Simulation summary

Cu2In (space group C2/c, monoclinic), -1.2% biaxial strain in the (010) plane by r2SCAN+SOC => atomic volume 14.6 A^3/atom
SnGeSi4 (space group I-4m2) by GFN1-xTB (tight binding) => stiffness matrix element C44 37.06 GPa, polycrystalline Poisson's ratio ν (Hill average) 0.318, empirically predicted hardness H_V 4.926 GPa, polycrystalline longitudinal sound velocity 5.878 km/s, transverse elastic wave velocity in the polycrystal 3.038 km/s, θ_D^el 352.1 K
Rb2AgCuTe2 (space group P-6m2) by PBEsol+D3(BJ) => atomic volume 29.3 A^3/atom
Ag4Si (space group I-42m) by GGA-PBEsol => electronic DOS in a window of about ±0.2 eV centered on the Fermi energy 0.123 states/eV per atom, isotropic shear modulus μ (Hill approximation) 28.86 GPa, Young's modulus (Voigt–Reuss–Hill average) 79.25 GPa, stiffness matrix element C11 112.2 GPa, stiffness matrix element C12 94.46 GPa, stiffness matrix element C13 93.16 GPa
MnCr2Se4 (space group P-1) by HISS (remark: doubtful) => computed band gap 1.81 eV
AuZn2Ge (space group P63/mmc) by GGA-PBEsol => lowest ω_opt(Γ) (< 0 if imaginary) -103.7 1/cm
Cs2NaIrCl6 (space group Fm-3m, cubic), +1.6% uniaxial strain along [110] by GGA-PBEsol => strain energy 0.631 meV per atom, uniaxial normal stress (compression negative) 0.469 GPa
ordered TiS0.5Se1.5 (space group P-1, triclinic) by MS1 => computed band gap 0.00 eV
InGaAl2Sb4 (space group P-4m2, tetragonal) by GGA-PBEsol => lowest ω_opt(Γ) (< 0 if imaginary) 39.90 1/cm, isotropic average of the lattice thermal conductivity tensor at 300 K 14.94 W/m·K, basal-plane (⊥ c) lattice thermal conductivity at T = 300 K 16.08 W/m·K, direction-averaged lattice contribution to the thermal conductivity at 300 K with every element isotopically pure 15.08 W/m·K
AlB2N2P (space group I-4m2) by PBE0 => computed band gap 2.85 eV
In2Al2N3As (space group R3m, rhombohedral) by r²SCAN => formation energy per atom -0.54 eV atom⁻¹
YZrSb (space group P4/nmm, tetragonal) by GGA-PBEsol (remark: without LO-TO splitting) => top zone-centre optical mode 235 1/cm